Computed values

We ran HSE06 hybrid DFT on bismuth on the sulfur site in indium(II) sulfide (Pnnm) (1 of 16 replaced) and found that its calculated widest gap near the Fermi level is 0.998 eV and its calculated gap between filled and empty levels is 0.000 eV. Measurements on undoped InS (β, orthorhombic, Pnnm) find a band gap of 2.07 eV (indirect).

When phosphorus on the sulfur site (next to 1 Mg and 3 Mn) in Mg2CrMn3S8 (R-3m) (1 of 16 replaced) is calculated with DFT-LDA, the density of states within about 0.4 eV of the Fermi level is 0.362 states/eV per atom, the spin polarisation near the Fermi level is 68.92 %, the net spin moment of the cell is 28.99 μB and the largest spin moment on one atom is 4.133 μB.

When a neutral nickel-on-zinc antisite defect (next to 10 Zn) in YNiZn11 (P-1) (supercell of 26 atoms) is calculated with r2SCAN+rVV10, the density of states within about 0.4 eV of the Fermi level is 0.390 states/eV per atom.

We ran r2SCAN meta-GGA on the (110) surface plane of Y2ZrAs3 (I4/mmm) (11.3 Å thin film) and found that its calculated band gap is 0.00 eV.

We ran GGA-PBEsol on Ba4PtP (C2/c) and found that its bulk modulus is 15 GPa.

We ran GGA-PBEsol on the (001) surface plane of Mn2CuAs2O8 (P-1) (12.3 Å thin film) and found that its largest spin moment on one atom is 3.941 μB.

When an isolated sheet of Zr3TaS8 (R-3m) (1 monolayer) is calculated with r2SCAN+D3(BJ), the density of states within about 0.2 eV of the Fermi level is 0.404 states/eV per atom.

We ran r2SCAN meta-GGA on the (11-20) surface plane of NaFeO6I (P312) (5.0 Å thin film) and found that its surface energy is 0.89 J/m2.

We ran v2-sregTM on IrCuO4 (I41md) and found that its density of states within about 0.4 eV of the Fermi level is 0.584 states/eV per atom.

When sulfur on the selenium site (next to 2 Hf and 1 Te) in a sheet of HfTeSe4 (1 of 24 replaced) is calculated with AM05 (remark: doubtful: it includes the strain energy of another functional's geometry), the substitution energy is -0.21 eV.

We ran PBEsol+D3 on the (11-20) surface plane of CsO3Br (R3m) (9.7 Å thin film) and found that its ionization potential is 6.18 eV.

When calcium on the barium site in barium silicide (P6/mmm) (1 of 12 replaced) is calculated with GGA-PBEsol, the substitution energy is 0.45 eV.

When CaTi2In2Ga2 (Imm2) is calculated with r2SCAN meta-GGA, the bulk modulus is 81 GPa.

When a sheet of Th2S2SeH2 (R-3m) (1 layer) is calculated with TASK, the calculated band gap is 3.67 eV.

We ran MACE-MPA-0 (machine-learned potential) on Mn2Cr6Co (Immm) and found that its formation energy is 0.09 eV/atom.

We ran MS-PBEl on Cd4HgSeTe4 (Cm) and found that its calculated gap between filled and empty levels is 0.150 eV.

We ran r2SCAN meta-GGA on Mg5La6Ag (Cmmm) and found that its lattice constant a is 5.589 Å, its lattice constant b is 16.78 Å, its lattice constant c is 7.887 Å, its density is 4.771 g/cm³, its mean distance to the nearest neighbour is 3.379 Å and its shortest distance between two atoms is 3.361 Å.

When AlB2-type yttrium diboride (P6/mmm) is calculated with r2SCAN meta-GGA, the lattice constant a is 3.299 Å and the lattice constant c is 3.866 Å. Experiment gives it a = 3.298 Å (AlB2 type).

When Sr2Zn4GeSi3 (P-4m2) is calculated with SCAN+rVV10, the density of states within about 0.4 eV of the Fermi level is 0.193 states/eV per atom.

We ran HSE06 hybrid DFT on B8P2As2BiSb3 (Pm) and found that its mean distance from Sb to its 4 nearest neighbours is 2.213 Å and its mean distance from Bi to its 4 nearest neighbours is 2.268 Å.

When gold on the magnesium site (14-fold site) in Ba4Mg3Ag (P4/mmm) (1 of 12 replaced) is calculated with HSE06 hybrid DFT, the density of states within about 0.4 eV of the Fermi level is 0.818 states/eV per atom.

We ran r2SCAN+SOC on a neutral silicon monovacancy (site 1 of 3) in La2Pt3AgSi4 (P-4m2) (supercell of 40 atoms) and found that its density of states within about 0.4 eV of the Fermi level is 0.446 states/eV per atom.

When a neutral Sr vacancy in Sr2MoAlO6 (Fm-3m) (40-atom cell) is calculated with r2SCAN meta-GGA, the density of states within about 0.4 eV of the Fermi level is 0.261 states/eV per atom, the spin polarisation near the Fermi level is 70.98 %, the net spin moment of the cell is 2 μB and the largest spin moment on one atom is 0.329 μB.

We ran r2SCAN+rVV10 on the (100) surface of BiMnO3 (Pnma) (11.2 Å film) and found that its electron affinity is 4.76 eV.

When La4Pd3Rh (Cm) is calculated with r2SCAN meta-GGA, the formation energy is -0.84 eV/atom.

We ran HSEsol on a (110)-oriented film of Nb4Mo (≈10-Å-thick layer, film plane {310} in the underlying cubic frame, outermost Nb exchanged for Ni) and found that its calculated band gap is 0.00 eV.

When Cs3FeBr5 (I4/mcm) is calculated with TASK, the largest spin moment on one atom is 3.515 μB.

When boron on the carbon site (site 6 of 6) in HfNb7Al2C6 (P3m1) (16.7% B doping) is calculated with DFT-LDA, the density of states within about 0.4 eV of the Fermi level is 0.262 states/eV per atom.

We ran HSE06 hybrid DFT on zirconium on the platinum site in PtCu3 (Pm-3m) (1 of 8 replaced) and found that its substitution energy is 0.84 eV.

When PbN3Br (Pnma) is calculated with HSE06 hybrid DFT, the volume is 20.2 Å³/atom.

When a (001) film of LaZn2In (about 8 Å thick (on the ordered crystal's own axes), with Cd for the outermost In) is calculated with HSE06 hybrid DFT, the calculated band gap is 0.00 eV.

We ran GGA-PBEsol on MgHg4STe4 (Cm) and found that its volume is 32.5 Å³/atom.